* reaction [VO2(C2H4O2)(H2O)3]⁺ ⇌ [VO(C2H3O2)(OH)2(H2O)] + H2O + H⁺ in aqueous solution, ligand, in any protonation state: acetate: DLPNO-CCSD(T)/CBS//B3LYP-D4 plus ωB97M-V/SMD solvation with no outer waters and a literature proton hydration energy (remark: the same calculation in ωB97M-V/SMD missed its lab check; the method's mean absolute error on like measurements is 4.4 log units) −log₁₀ K_a (T = 25 °C) -0.3
* m-zirconium oxide, ruthenium hopping between interstitial positions, path: the lowest for long-range travel along one line, charge +4: r²SCAN (remark: a rival form or path lies close; not checked against measurements) migration volume (positive if pressure raises the barrier) 5.7 Å^3
* gas-phase dissociative electron attachment e⁻ + Ni(C2Me2)(CO)3 → Ni(C2Me2)(CO)2⁻ + CO, C2Me2: 2-butyne: r2SCAN-D4//ωB97X-D3(BJ) (remark: not checked against measurements; the double hybrid and the other functionals disagree) thermochemical reaction threshold ΔE(0 K) 0.38 eV
* wurtzite GaN (P63mc), N on Ga's site, charge 0, C3v symmetry, local vibrational mode: the 2nd highest of 4 found about its light atoms, degenerate, in a phonon gap: PBEsol at r2SCAN's lattice (remark: its lab check passed, but had no case like this; the structure may be metastable in r2SCAN; further local modes may be missing; may depend on the cell's size and k-points) harmonic frequency 443 cm-1
* (0001) plane of low quartz (α-SiO2) with a silanol number of 9.7 OH/nm² (all geminal), ordered monolayer of the aminosilane C16H21NSi (O-H* + R-SiMe2(NMe2) → O-SiMe2R* + HNMe2, R = biphenyl-4-yl), surface density 2.44 molecules per nm², 2 in each cell: rev-vdW-DF2 (remark: this kind of calculation missed its lab check; includes a rearrangement of the surface) SAM thickness (uncoated surface's top atom to molecules' top atom, H atoms excluded) 7.2 angstrom
* amorphous In-Ga-Zn oxide (In:Ga:Zn = 1:3:2), O atom (bonded to 1 In, 1 Ga and 1 Zn; 2.58 Å from the defect) at an O vacancy holding two H (charge 0; as two H on metals; the missing O was bonded to 1 Ga and 3 Zn; nearest metals Ga at 1.8 Å, Zn at 2.0 Å, Zn at 2.2 Å, Zn at 2.2 Å and Ga at 3.0 Å): r²SCAN (remark: not checked against measurements; a learned potential made the glass; with the core hole its sign may differ) initial-state oxygen 1s core-electron binding energy minus its mean value in the film without defects -0.06 eV, O 1s binding energy shift without final-state effects, relative to the same atom in the absence of the defect 0.58 eV
* ZB AlN containing 25% zinc and 25% titanium (cation basis), no applied stress, one SQS realization with cell contents Al24Zn12Ti12N48: HSE06 on r2SCAN+rVV10 geometries (remark: this method missed its lab check) calculated bandgap energy (counting any defect levels) 2.02 eV
* wurtzite Zn0.67Mg0.33O in which Li replaces 8.33% of the cations and 4.17% of the O sites are left vacant for charge compensation, fully relaxed, single Zn28Mg16Li4O46 SQS, single domain: r2SCAN+rVV10 clamped-ion e33 -0.39 C m⁻², e33^int 1.85 C m⁻², frozen-ion elastic constant C33 269 GPa